DFT results

compound	symmetry	system	functional	remark	surface energy [J/m2]	measured
MoN	P6_3/mmc	(10-10) facet, 5.0 Å thick	PET-OMat-S (machine-learned potential)	-	1.6	-
wurtzite AlP	-	(11-20) facet, 13.5 Å thick	r2SCAN	-	0.9	-
α-quartz O2Si	P3_221	(0001) facet, 16.3 Å thick	PBE+D3(BJ)	doubtful: it includes the strain energy of another functional's geometry	2.4	O2Si (quartz, P3121): mean surface energy = 0.78 J/m² (powder)
AlGa2N3	P3m1	(11-20) facet, 6.3 Å thick	SevenNet-l3i5+D3(BJ) (machine-learned potential)	-	2.3	-
LaPd2Sb2	P4/nmm	(100) surface, 4.7 Å film	r2SCAN	doubtful: it includes the strain energy of another functional's geometry	0.7	-
Te2Ti	Fd-3m	(001) facet, 8.1 Å thick	PBE	doubtful: it includes the strain energy of another functional's geometry	0.3	-
pyrite PdSe2	-	(001) facet, 6.3 Å thick	PBEsol	-	0.3	-
AgAl2Ni	R-3m	(11-20) facet, 4.2 Å thick	PBEsol	-	1.5	-
ordered Sc0.6In0.4N	C2/m	(100) facet, 18.4 Å thick	LDA	doubtful: it includes the strain energy of another functional's geometry	2.6	-
Cu3Sn	P63/mmc	(0001) surface, 6.5 Å film	WC	doubtful: it includes the strain energy of another functional's geometry	1.4	-
ScPO4	I-4	(100) surface, 14.3 Å film	r2SCAN	-	0.9	-
cubic NSc	-	(110) facet, 9.6 Å thick	CHGNet 0.3.0 (machine-learned potential)	-	1.5	-
Ta2NbC3	P-3m1	(10-10) surface, 8.2 Å film	optB88-vdW	doubtful: it includes the strain energy of another functional's geometry	3.5	-
ordered Zr0.5Ti0.5N	R-3m	(10-10) facet, 3.6 Å thick	PBEsol	doubtful: it includes the strain energy of another functional's geometry	3.0	-
CGa2O	R3m	(11-20) facet, 9.9 Å thick	r2SCAN	-	1.2	-
Pt2SSe2Te	Cm	(010) facet, 3.8 Å thick	PBE	doubtful: it includes the strain energy of another functional's geometry	0.5	-
monoclinic HfO2	-	(001) facet, 10.6 Å thick	PBE	doubtful	1.3	-
AsGa2N	P3m1	(11-20) facet, 7.1 Å thick	PET-OMAD-S (machine-learned potential)	-	0.1	-
FeNi	P4/mmm	(110) facet, 6.9 Å thick	SevenNet-l3i5 (machine-learned potential)	-	2.3	-
Co2Fe	P-3m1	(0001) facet, 6.2 Å thick	LDA	doubtful: it includes the strain energy of another functional's geometry	2.7	-
In2O3	C2/m	(001) surface, 19.8 Å film	MACE-MPA-0 (machine-learned potential)	-	0.8	-
MnP-type PdSi	-	(100) facet, 11.1 Å thick	PBEsol	-	1.8	-
Al2AsGa2P3	Cm	(010) facet, 9.8 Å thick	r2SCAN	-	0.9	-
Ru2Si3WZr3	Amm2	(010) facet, 11.8 Å thick	PBEsol	-	2.7	-